DFT results

When tungsten molybdenum silicide (W$_2$MoSi$_6$) (Immm) is calculated with PBEsol (remark: doubtful: it includes the strain energy of another functional's geometry), the formation energy is -0.49 eV/atom.